Calculated properties

Within r²SCAN+rVV10, tetragonal (P42/nmc) HfO₂:Nd with Nd at a cation-site fraction of 18.8% and compensating V_O at an O-site fraction of 4.69% (stress-free, Hf₂₆Nd₆O₆₁ SQS supercell, one configuration) (remark: the tetragonal cell is distorted, and is tetragonal only on average; nearer to cubic than to tetragonal) is found to have a mean Bader charge on Nd atoms of 2.22 e, a mean Bader charge on Hf atoms of 2.72 e and a mean Bader charge on O atoms of -1.38 e.

Nd-substituted Pbca Hf₀.₅Zr₀.₅O₂ (antipolar orthorhombic), Nd/(all cations) = 12.5%, compensating O vacancy site fraction = 3.12% (stress-free, Hf₁₄Zr₁₄Nd₄O₆₂ SQS supercell, one configuration) was studied in r²SCAN+rVV10, where its mean Bader charge on Nd atoms equals 2.21 e, its mean Bader charge on Hf atoms equals 2.72 e, its mean Bader charge on Zr atoms equals 2.68 e and its mean Bader charge on O atoms equals -1.36 e.

Within r²SCAN+rVV10, tetragonal (P42/nmc) ZrO₂:Nd with Nd at a cation-site fraction of 6.25% and compensating V_O at an O-site fraction of 1.56% (film constrained in plane to the (111) net of the polar phase, biaxially strained by 0%, own lowest-energy orientation, alloy modeled by one Zr₃₀Nd₂O₆₃ SQS) (remark: the tetragonal cell is distorted, and is tetragonal only on average) is found to have a mean Bader charge on Nd atoms of 2.22 e, a mean Bader charge on Zr atoms of 2.69 e and a mean Bader charge on O atoms of -1.35 e.

Within r²SCAN+rVV10, vacancy-compensated Nd-doped HfO₂ (monoclinic, P21/c) with 6.25% Nd on cation sites and 1.56% vacancies on O sites (film constrained in plane to the (111) net of the polar phase, biaxially strained by +2%, own lowest-energy orientation, alloy modeled by one Hf₃₀Nd₂O₆₃ SQS) is found to have a mean Bader charge on Nd atoms of 2.19 e, a mean Bader charge on Hf atoms of 2.71 e and a mean Bader charge on O atoms of -1.36 e.

Within r²SCAN+rVV10, polar orthorhombic (Pca21) ZrO₂ with Nd on 12.5% of the cation sites and compensating vacancies on 3.12% of the O sites (stress-free, Zr₂₈Nd₄O₆₂ SQS supercell, one configuration) (remark: the polar phase is strongly distorted) is found to have a mean Bader charge on Nd atoms of 2.21 e, a mean Bader charge on Zr atoms of 2.68 e and a mean Bader charge on O atoms of -1.35 e.